[SOGGA] ZrTaSnS6 (P3m1) (remark: doubtful: it includes the strain energy of another functional's geometry): formation enthalpy = -1.0 eV/atom
[HSE06] Al2NP (R3m): formation enthalpy = -0.7 eV/atom